DFT results

Q: What does DFT (r2SCAN) give for the (001) surface of HfTiSi4 [C2/m] (21.7 Å film)?
A: The DOS within ~0.2 eV of EF is 0.201 states/eV per atom.